First-principles data

Formula  Symmetry  Case  Method  Remark  Relative energy per cell of 24 atoms (reference spin state: largest moment 0.17 μB, sum of moments 0.09 μB) [eV]
tantalum phosphide  I41md, no. 109  freestanding nanowire (growth direction [100], diameter 1.2 nm), 24 atoms per repeat, as Ta12P12, in a competing spin state with moments of up to 0.12 μB that sum to 0.07 μB  PBEsol on rescaled r2SCAN geometries  functionals differ widely on its moments  0.025